Computed values

Crystal  Space group  Case  Functional  Remark  Result
Ti$_{3}$B$_{2}$  P4/mbm, No. 127  (100) slab  r2SCAN  -  vacuum work function 3.61 eV
NbBr$_{2}$  C2/m, No. 12  -  r²SCAN+rVV10  -  maximum local magnetic moment 0.22 μB; magnetisation μ$_{0M}$ 0.00 T
Ni3PdSn4  P21/m  (001) surface  r2SCAN  -  H$_{2}$O adsorption energy ΔE$_{ads}$ in the molecular state from r2SCAN -0.30 eV
BaCaPb  Pnma  -  r²SCAN+rVV10  -  rigidity modulus 19 GPa; elastic modulus 47 GPa
Sr$_{2}$PdIn$_{3}$  Cm, No. 8  (11-2) slab  r2SCAN  -  specific surface energy 0.71 J m-2
TlSbF$_{6}$  R-3m, No. 166  -  r²SCAN+U  -  volume per atom 16.7 Å³/atom
Ca$_{15}$Bi$_{32}$MgO$_{64}$  C2/m, No. 12  -  r²SCAN+rVV10  -  ρ$_{calc}$ 7.38 g/cm3; energy relative to the most stable decomposition products 28 meV per atom; atomisation energy per atom 4.56 eV/atom
BaSiF6  F-43m  (210) surface  r2SCAN  -  specific surface energy 0.40 J m-2
perovskite BaZrS$_{3}$  -  (101) slab  r²SCAN+rVV10  may be polar  specific surface energy 0.75 J m-2
BiScO$_{4}$  C2/c, No. 15  -  HSE06  -  volume per atom 11.9 Å³/atom
ZrFe3  P3m1  -  r2SCAN  -  heat of formation -0.14 eV/atom
Bi$_{4}$O$_{4}$Se$_{3}$  Amm2, No. 38  (102) slab  r2SCAN  -  specific surface energy 0.42 J m-2
HfTaN  P3m1, No. 156  -  r2SCAN  -  computed band gap 0.00 eV
Zn$_{8}$Ge$_{4}$Si$_{4}$BiP$_{15}$  P1, No. 1  (110) slab  r2SCAN  may be polar  specific surface energy 0.93 J m-2
La$_{5}$Sn$_{3}$C  P6$_{3}$/mcm, No. 193  -  r2SCAN  -  ρ$_{calc}$ 6.41 g/cm3; energy relative to the most stable decomposition products 47 meV per atom; atomisation energy per atom 4.87 eV/atom; DOS at the Fermi level 0.74 per eV per atom
K3AgSn3Se8  P4/nbm  -  r²SCAN+rVV10  -  heat of formation -0.79 eV/atom
BiSc$_{3}$Te$_{2}$  R-3m, No. 166  (01-12) slab  r²SCAN+rVV10  -  vacuum work function 3.85 eV
Ta$_{3}$Se$_{4}$  P6$_{3}$/m, No. 176  (10-10) slab  BEEF-vdW, on RPBE's structures  -  adsorption energy ΔE_O calculated with the BEEF-vdW functional -2.76 eV; adsorption energy ΔE$_{ads}$ of OOH calculated with the BEEF-vdW functional 0.99 eV; BEEF-vdW adsorption energy difference E$_{ads}$(O) − E$_{ads}$(OOH) -3.75 eV
Si$_{2}$ON$_{2}$  Cmc2$_{1}$, No. 36  Sb$_{\mathrm{Si}}$ center  r²SCAN, against HSE06's band edges  -  acceptor level position above E$_{v}$ 3.57 eV; ionization energy of the deepest defect level, measured from the nearer band edge 3.04 eV
CuGaSnS$_{4}$  Imma, No. 74  (110) slab  r²SCAN+rVV10  -  semi-local DFT ionization potential (IP) 5.73 eV; semi-local DFT electron affinity (EA) 4.75 eV
Mn$_{4}$Fe$_{3}$Al  Pmmm, No. 47  (100) slab  r2SCAN  -  specific surface energy 1.92 J m-2
Hf$_{2}$Ti$_{3}$N$_{4}$  P-3m1, No. 164  (10-12) slab  r²SCAN+rVV10  -  vacuum work function 2.95 eV
YGeO  P21/m  -  r2SCAN  -  ρ$_{calc}$ 5.37 g/cm3; atomisation energy per atom 5.91 eV/atom; DOS at the Fermi level 0.212 per eV per atom
LaZrPt  P4/nmm  (001) surface  r2SCAN  -  r²SCAN adsorption energy of H -0.55 eV; CO adsorption energy using the regularized-restored SCAN (r²SCAN) functional -2.543 eV; ΔE(H*) − ΔE(CO*) computed with r2SCAN 2.00 eV